RPBE//rev-vdW-DF2 run on surface step Ta(CH3)3Cl2* + Al* ⟶ Ta(CH3)3Cl* + AlCl* on Al3Ta(110) terminated by Al (remark: this method puts whole depositions too far uphill; an adsorbed state has a lower form, perhaps behind a barrier) finished: reaction energy E_rxn, non-interacting separate adsorbates = -0.78 eV
ωB97M-V//ωB97X-D3(BJ) run on gaseous GaCl(OPh), name: chloro(phenoxo)gallium (remark: not checked against measurements) finished: AEA = 3.12 eV
rev-vdW-DF2//r2SCAN+rVV10 run on bare r-GeO2(110) (r = rutile), etch step *Ge + *OH + HF(g) → *Ge-F + H2O(g) (HF turning OH into H2O; once the site has reacted with 1 HF), simulation cell with a 1.07 nm² cross-section parallel to the surface (remark: not checked against measurements; sensitive to the slab's thickness) finished: intrinsic activation energy (relative to the adsorbed reactant) = 0.11 eV, E_TS relative to the separated reactants = -0.39 eV, reverse activation energy from the adsorbed products = 0.06 eV
r2SCAN-D4//ωB97X-D3(BJ) run on gas-phase dissociation SiCl(NMe2)2 → SiCl(NMe2) + NMe2 (remark: not checked against measurements) finished: ΔE_diss(0 K) = 1.97 eV
r2SCAN + dilute-defect thermodynamics run on nickel monosilicide (Pnma), 0.2 atomic percent excess nickel (remark: this method missed its lab check on diffusion in compounds) finished: effective activation energy for diffusion via Si vacancies along the b axis at 300 °C (formation + migration) = 1.49 eV, effective activation energy for diffusion along b via the Ni antisite-vacancy pair at 300 °C (formation + migration) = 1.27 eV, Q_eff for b-axis diffusion via divacancies at 300 °C, E_f + E_m = 3.29 eV, apparent activation energy for b-axis diffusion at 300 °C, Ni interstitial mechanism, formation plus migration = 2.51 eV, apparent activation energy for b-axis diffusion at 300 °C, Si interstitial mechanism, formation plus migration = 4.93 eV
r2SCAN run on rutile titanium dioxide, Ag_{Ti} defect, spin-polarized, total moment 0 μB at charge state -1 and 1 μB at charge state -2, not the lowest-energy structure but a metastable one at charge state -2 (remark: the spin is unsure; a lower electronic state was found; depends on the cell's size; such energies were too low in their lab check) finished: vertical emission energy for recombination of a conduction band electron with the defect in charge state -1 = 0.66 eV
r2SCAN run on wurtzite ZnO with 4.17% Cd on the cation sublattice, σ = 0, Zn46Cd2O48 SQS (one configuration), homogeneous P reversal, wurtzite → h-BN-like → inverted wurtzite (remark: the same calculation in r2SCAN+rVV10 missed its lab check; real films switch at far lower fields) finished: intrinsic coercive field from max. dE/dP along the path, forward switching = 19.0 MV/cm, ideal coercive field from the steepest point of the switching energy profile, backward = 19.0 MV/cm
transition-state theory on rev-vdW-DF2//r2SCAN+rVV10 run on Si(111) capped by a monolayer of H, one on each topmost Si, etch step (*Si)Ge(OH)3 + HF(g) + H2O(g) → *SiH + GeF(OH)3(g) + H2O(g) (HF breaking the last Ge-Si back bond, with H2O as the proton's relay), simulation cell with a 1.15 nm² cross-section parallel to the surface (remark: r2SCAN+rVV10 missed its lab check on barriers) finished: log10 k_ads→TS (s⁻¹) at 25 °C, adsorbed state as reactant = -25.2, log10 k_ads→TS (s⁻¹) at 250 °C, adsorbed state as reactant = -9.4, log10 k_ads→TS (s⁻¹) at 600 °C, adsorbed state as reactant = -1.0
r2SCAN+rVV10 run on initially pristine wurtzite ZnO(10-10) with HCl adsorbed at 1.5 nm⁻², simulation cell with a 1.34 nm² cross-section parallel to the surface (remark: from a provisional projection) finished: mean ICOHP per Cl-Zn bond, added Cl with 1 Zn neighbors = -2.50 eV, ICOBI-derived mean bond order of Cl–Zn bonds formed by added Cl having 1 Zn in the first coordination shell = 0.37
BEEF-vdW on rev-vdW-DF2 geometries run on adsorbate-free Au(111) surface, ordered monolayer of the carboxylic acid C9H18O2 (R-COOH → RCOO* + ½ H2, R = octyl), molecules packed at 5.49 per nm², 2 to a cell (remark: this kind of calculation missed its lab check; such changes were mostly too negative; without the herringbone reconstruction) finished: work function shift relative to the uncoated surface = -0.75 eV
r2SCAN+rVV10//rev-vdW-DF2 run on the reaction CH3CH* → CH2CH* + H* on Si-terminated NbSi2(10-12) (remark: the same calculation in rev-vdW-DF2 missed its lab check) finished: activation energy (E_a) relative to the adsorbed reactant state = 0.52 eV
optB86b-vdW run on vdW stack of 4 WSe2 monolayers in an AbA/BcB/CbC/AcA arrangement, site letters run upward through the stack, cations lowercase and anions uppercase (remark: not checked against measurements) finished: valence band maximum with respect to the top-surface vacuum level = -5.027 eV, CB edge position vs. top vacuum level = -3.915 eV
RPBE + dilute-defect thermodynamics run on zirconium monosilicide (Cmcm), V_{Zr} defect (remark: the same calculation in r2SCAN missed its lab check on diffusion in compounds) finished: E_f^eff (300 °C, stoichiometric) = 2.10 eV, apparent activation energy of defect formation at 300 °C for a 0.2 at.% Si excess = 0.66 eV, apparent activation energy of defect formation at 300 °C for a 0.2 at.% Zr excess = 4.20 eV
rev-vdW-DF2 run on elementary step CH3C(CH)CH* + * → CH3CCH* + CH* on W(110) (remark: this method missed its lab check) finished: activation energy (E_a) relative to the adsorbed reactant state = 0.15 eV
HSE06 + Boltzmann transport with a constant mean free path run on La2CCl (R-3m), r2SCAN structure (remark: not checked against measurements) finished: transverse orbital magnetoresistance Δρ/ρ at Bλ = 100 T nm (averaged over three axes) = 0.27 %, transverse orbital magnetoresistance Δρ/ρ at Bλ = 1000 T nm (averaged over three axes) = 17 %, longitudinal Lorentz-force magnetoresistance Δρ/ρ_0 (three-axis mean, B × mean free path = 100 T nm) = 0.095 %, longitudinal Lorentz-force magnetoresistance Δρ/ρ_0 (three-axis mean, B × mean free path = 1000 T nm) = 5.4 %
LAK on r2SCAN geometries run on amorphous phase of In-Ga-Zn-O with 3:1:1 cation stoichiometry, In atom (bonded to 6 O; 3.42 Å from the defect) at interstitial H (charge -1; as a hydroxyl; nearest metals In at 2.7 Å, In at 2.8 Å, In at 2.9 Å, Ga at 2.9 Å and Zn at 3.1 Å) (remark: such values missed their lab check, which had only other elements; a learned potential made the glass; it may ionize in a larger cell; metals trap two of the electrons, and in HSE06 such forms are almost never as stable as charge +1; includes a lasting rearrangement of the glass) finished: ¹¹⁵In quadrupolar coupling constant C_Q = -144 MHz